Task: estimate the r2SCAN+U+rVV10 result for Mo3SCl7 (No. 156).
Answer: mean Bader charge (Mo) 1.66 e, mean Bader charge (S) -0.82 e and mean Bader charge (Cl) -0.59 e

Task: estimate the r2SCAN result for La2Fe5Si4 (No. 69).
Answer: mean Bader charge (La) 1.47 e, mean Bader charge (Fe) -0.15 e and mean Bader charge (Si) -0.54 e

Task: estimate the r2SCAN+U result for Sr3NiPtO6 (R-3c).
Answer: mean Bader charge (Sr) 1.60 e, mean Bader charge (Ni) 1.23 e, mean Bader charge (Pt) 1.45 e and mean Bader charge (O) -1.25 e

Task: estimate the r2SCAN result for Li2PbGeSe2S2 (No. 5).
Answer: mean Bader charge (Li) 0.89 e, mean Bader charge (Pb) 1.08 e, mean Bader charge (Ge) 1.25 e, mean Bader charge (Se) -0.96 e and mean Bader charge (S) -1.10 e

Q: What does r2SCAN give for MgPd5In4 (No. 123)?
A: The mean Bader charge (Mg) is 1.59 e, the mean Bader charge (Pd) is -0.80 e and the mean Bader charge (In) is 0.60 e.

Q: What does r2SCAN+rVV10 give for Sr2TeSe5 (P21212)?
A: The mean Bader charge (Sr) is 1.51 e, the mean Bader charge (Te) is 0.88 e and the mean Bader charge (Se) is -0.78 e.

Q: What does r2SCAN give for BaBe2(BO3)F3 (No. 173)?
A: The mean Bader charge (Ba) is 1.74 e, the mean Bader charge (Be) is 1.77 e, the mean Bader charge (B) is 2.43 e, the mean Bader charge (O) is -1.69 e and the mean Bader charge (F) is -0.88 e.

Q: What does r2SCAN give for LaTeF (No. 187)?
A: The mean Bader charge (La) is 1.99 e, the mean Bader charge (Te) is -1.15 e and the mean Bader charge (F) is -0.84 e.